[PET-OMAD-S+D3(BJ) (machine-learned potential)] BiSbSe2I2 [#26]: modulus of rigidity (Hill average) = 15.58 GPa, VRH Young's modulus = 40.04 GPa, νH = 0.285
[PET-OMat-S (machine-learned potential)] ordered In0.5Al0.125Ga0.375P0.5As0.5 [#1]: modulus of rigidity (Hill average) = 34.24 GPa, VRH Young's modulus = 86.31 GPa, max. Γ phonon freq. (computed cell) = 386.3 cm-1, energy relative to the composition-weighted average of InGaPAs and InAlPAs in their I212121 forms = 0.373 meV per atom, νH = 0.261, empirically predicted hardness HV = 5.170 GPa
[MACE-MPA-0 (machine-learned potential)] Cd4ZnTe5 [Imm2]: modulus of rigidity (Hill average) = 13.19 GPa, VRH Young's modulus = 35.22 GPa, νH = 0.335, longitudinal wave velocity of the polycrystalline aggregate = 3.128 km/s, transverse sound velocity vt of the polycrystalline aggregate = 1.559 km/s, elastic Debye temperature θD = 158.8 K
[SevenNet-l3i5 (machine-learned potential)] Al5GaSb5As [#6]: modulus of rigidity (Hill average) = 17.91 GPa, VRH Young's modulus = 47.76 GPa, max. Γ phonon freq. (computed cell) = 307.8 cm-1, energy relative to the composition-weighted average of GaAl5Sb6 and GaAl5As6 in their Pm forms = 16.79 meV per atom, νH = 0.333, empirically predicted hardness HV = 2.705 GPa
[PET-OMAD-S+D3(BJ) (machine-learned potential)] Sn3S4Se2 [#8]: modulus of rigidity (Hill average) = 23.72 GPa, VRH Young's modulus = 60.12 GPa, νH = 0.267
[SevenNet-0 (machine-learned potential)] HfTiCSi [Pmn21] (remark: doubtful: it relaxed to a cell whose proportions differ from the given one's by over 8%): modulus of rigidity (Hill average) = 64.38 GPa, VRH Young's modulus = 168.4 GPa, νH = 0.308, longitudinal wave velocity of the polycrystalline aggregate = 5.599 km/s, transverse sound velocity vt of the polycrystalline aggregate = 2.948 km/s, elastic Debye temperature θD = 398.6 K
[SevenNet-l3i5 (machine-learned potential)] ScGa2AlN4 [Cm]: modulus of rigidity (Hill average) = 93.54 GPa, VRH Young's modulus = 243.9 GPa, max. Γ phonon freq. (computed cell) = 668.9 cm-1, energy relative to the composition-weighted average of Sc3AlN4 and Ga3AlN4 in their C2/m forms = -19.83 meV per atom, νH = 0.304, longitudinal wave velocity of the polycrystalline aggregate = 7.710 km/s
[BLYP] ordered Sn0.5Ge0.5O2 [#47]: modulus of rigidity (Hill average) = 66.37 GPa, VRH Young's modulus = 172.6 GPa, νH = 0.301, longitudinal wave velocity of the polycrystalline aggregate = 6.307 km/s, transverse sound velocity vt of the polycrystalline aggregate = 3.368 km/s, elastic Debye temperature θD = 488.2 K
[MACE-MPA-0 (machine-learned potential)] Sn2Cu3Ni3 [#187]: modulus of rigidity (Hill average) = 49.57 GPa, VRH Young's modulus = 131.8 GPa, elastic modulus C11 = 185.7 GPa, elastic modulus C12 = 93.54 GPa, elastic modulus C13 = 96.06 GPa, elastic modulus C33 = 224.5 GPa
[PET-MAD-S 1.6+D3(BJ) (machine-learned potential)] SnGe2S3Se3 [#157]: modulus of rigidity (Hill average) = 19.43 GPa, VRH Young's modulus = 50.50 GPa, max. Γ phonon freq. (computed cell) = 352.6 cm-1, energy relative to the composition-weighted average of GeSSe and SnSSe in their P3m1 forms = 18.79 meV per atom, νH = 0.299
[PET-MAD-S 1.6 (machine-learned potential)] Sn2PbZn3As5P [#24]: modulus of rigidity (Hill average) = 31.89 GPa, VRH Young's modulus = 80.96 GPa, max. Γ phonon freq. (computed cell) = 316.2 cm-1, energy relative to the composition-weighted average of Zn3PbSn2P6 and Zn3PbSn2As6 in their P-4m2 forms = 0.304 meV per atom
[PBE] In2GaP2Sb [P3m1] (remark: doubtful): modulus of rigidity (Hill average) = 23.07 GPa, VRH Young's modulus = 60.17 GPa, elastic modulus C11 = 79.68 GPa, elastic modulus C12 = 41.11 GPa, elastic modulus C13 = 27.86 GPa, elastic modulus C33 = 108.8 GPa